Computed values

Zr at the Sc position in rhombohedral scandium aluminate (ScAlO<sub>3</sub>) (space group R3c) (Zr doping level: 12.5%) was studied in DFT (r2SCAN), where its lattice constant a equals 5.091 Å, its lattice constant c equals 13.14 Å, its mean distance from the doped site to its 6 nearest neighbours equals 2.164 Å and its change in volume per atom equals 0.622 %.